Simulation summary

* isolated neutral Fe–Y diatomic system, lowest electronic state found, relative to the separated-atom limit: scalar-relativistic CCSD(T) (remark: not checked against measurements) interaction energy at a separation of 0.25 Å 10364.1 eV, interaction energy at a separation of 0.3 Å 6849.8 eV, interaction energy at a separation of 0.7 Å 530.9 eV, interaction energy at a separation of 0.8 Å 295.2 eV, interaction energy at a separation of 0.9 Å 168.7 eV, interaction energy at a separation of 1 Å 98.94 eV
* isolated neutral Cl–Cd diatomic system, lowest electronic state found, relative to the separated-atom limit: scalar-relativistic Hartree-Fock (remark: not checked against measurements; the basis may hold a barely bound electron too tightly) interaction energy at a separation of 0.45 Å 2005.6 eV
* isolated neutral Sb–Hf diatomic system, lowest electronic state found, relative to the separated-atom limit: scalar-relativistic CCSD(T) (remark: not checked against measurements; lacks spin-orbit coupling, which matters here) interaction energy at a separation of 1.1 Å 184.7 eV, interaction energy at a separation of 1.2 Å 122.1 eV, interaction energy at a separation of 1.3 Å 81.15 eV, interaction energy at a separation of 1.4 Å 54.03 eV, interaction energy at a separation of 1.5 Å 35.86 eV, interaction energy at a separation of 1.6 Å 23.78 eV
* isolated neutral Mg–Zn diatomic system, lowest electronic state found, relative to the separated-atom limit: scalar-relativistic r2SCAN (remark: not checked against measurements) interaction energy at a separation of 1.1 Å 38.09 eV, interaction energy at a separation of 1.2 Å 25.81 eV, interaction energy at a separation of 1.3 Å 18.10 eV, interaction energy at a separation of 1.4 Å 13.03 eV, interaction energy at a separation of 1.5 Å 9.546 eV, interaction energy at a separation of 1.6 Å 7.086 eV